* 1T-PtSSe, P3m1 configuration, 100% heteroatomic pairs: PBE+D3(BJ) calculated band-gap energy 0.00 eV
* MoSeTe (space group P-6m2, no. 187): HSE06@PBE calculated band-gap energy 1.05 eV
* rocksalt TiN (space group Fm-3m, no. 225), (111) biaxial strain, ε = +1.6%: GGA-PBEsol calculated band-gap energy 0.00 eV [expt.: unstrained TiN (rock-salt (B1), Fm-3m): band gap = 0 eV (a metal, no gap)]
* cubic BaTiO3 (space group Pm-3m): GGA-PBEsol calculated band-gap energy 1.79 eV [expt.: band gap = 3.41 eV (thermal gap from high-temperature equilibrium conductivity (above 600 C), conductivity minimum vs PO2)]